With HSE06 + Boltzmann transport with a constant mean free path, we obtain for NaCl-type ScP (crystal structure from r2SCAN) (remark: the same calculation in r2SCAN missed its lab check; the mean Hall coefficient's sign depends on the scattering that is assumed) an ordinary Hall coefficient R$_{0}$ in the weak-field limit at 295 K (negative for electron-like carriers) of -7.52 ×10⁻¹⁰ m³/C.

With PBEsol + Boltzmann transport with a constant mean free path, we obtain for Au$_{2}$SrSi$_{2}$ (No. 139) (crystal structure from r2SCAN) (remark: the same calculation in r2SCAN missed its lab check) an ordinary Hall coefficient R$_{0}$ at 295 K in a weak field parallel to a (negative for electron-like carriers) of 0.562 ×10⁻¹⁰ m³/C, a weak-field ordinary Hall constant at 295 K for a c-axis field (positive if hole-like) of -1.43 ×10⁻¹⁰ m³/C and an orientationally averaged weak-field ordinary Hall coefficient at 295 K of -0.103 ×10⁻¹⁰ m³/C.

With LAK + Boltzmann transport with a constant mean free path, we obtain for cubic Laves phase Pd$_{2}$Sr (crystal structure from r2SCAN) (remark: the same calculation in r2SCAN missed its lab check; the mean Hall coefficient's sign depends on the scattering that is assumed) an ordinary Hall coefficient R$_{0}$ in the weak-field limit at 295 K (negative for electron-like carriers) of -15.2 ×10⁻¹⁰ m³/C.

With LAK + Boltzmann transport with a constant mean free path, we obtain for L12 Ir$_{3}$Zr (No. 221) (crystal structure from r2SCAN) (remark: the same calculation in r2SCAN missed its lab check) an ordinary Hall coefficient R$_{0}$ in the weak-field limit at 295 K (negative for electron-like carriers) of 1.78 ×10⁻¹⁰ m³/C.

Calculations on HfRuSi (Ima2) (r2SCAN structure, axes c < a < b) with r2SCAN + SOC + Boltzmann transport with a constant mean free path (remark: the same calculation in r2SCAN missed its lab check; so anisotropic that a polycrystal's value can lie far from the mean) yield an ordinary Hall coefficient R$_{0}$ at 295 K in a weak field parallel to a (negative for electron-like carriers) of 13.8 ×10⁻¹⁰ m³/C, an ordinary R$_{H}$ (B ∥ b, B → 0, 295 K) of 4.19 ×10⁻¹⁰ m³/C, a weak-field ordinary Hall constant at 295 K for a c-axis field (positive if hole-like) of -0.822 ×10⁻¹⁰ m³/C and an orientationally averaged weak-field ordinary Hall coefficient at 295 K of 5.71 ×10⁻¹⁰ m³/C.

Calculations on CsCl-type RuSi (Pm-3m) (r2SCAN structure) with r2SCAN + SOC + Boltzmann transport with a constant relaxation time (remark: the same calculation in r2SCAN missed its lab check on Hall coefficients for a constant mean free path; the mean Hall coefficient's sign depends on the scattering that is assumed) yield an ordinary Hall coefficient R$_{0}$ in the weak-field limit at 295 K (negative for electron-like carriers) of -1.30 ×10⁻¹⁰ m³/C.

Calculations on Al$_{2}$RhLi (No. 225) with RPBE + Boltzmann transport with electron-phonon scattering (remark: the same calculation in r2SCAN missed its lab check on Hall coefficients for a constant mean free path) yield an ordinary Hall coefficient R$_{0}$ in the weak-field limit at 295 K (negative for electron-like carriers) of 0.711 ×10⁻¹⁰ m³/C and a Hall mobility limited by electron-phonon scattering at T = 295 K of 7.7 cm² V⁻¹ s⁻¹.

With r2SCAN + Boltzmann transport with a constant relaxation time, we obtain for RhLi$_{4}$H$_{4}$ (No. 87) (crystal structure from r2SCAN) (remark: this method missed its lab check on Hall coefficients for a constant mean free path; a component's sign depends on the scattering that is assumed) an ordinary Hall coefficient R$_{0}$ at 295 K in a weak field parallel to a (negative for electron-like carriers) of 0.263 ×10⁻¹⁰ m³/C, a weak-field ordinary Hall constant at 295 K for a c-axis field (positive if hole-like) of -7.50 ×10⁻¹⁰ m³/C and an orientationally averaged weak-field ordinary Hall coefficient at 295 K of -2.32 ×10⁻¹⁰ m³/C.